Computed values

r2SCAN+rVV10 gives a parallel bilayer of InSe with its upper layer shifted 1/6 of the cell's long diagonal from AbbA AbbA stacking (at +1% biaxial strain, sites lettered from the bottom, anions in capitals, AbbA BccB is at 1/3) (remark: not checked against measurements) an E − E(AbbA BccB) of 58.73 meV per unit cell, a distance from the top atomic plane of the lower layer to the bottom atomic plane of the upper layer of 3.561 Å and an electrostatic potential of the top vacuum region relative to the bottom one of 1.4 mV.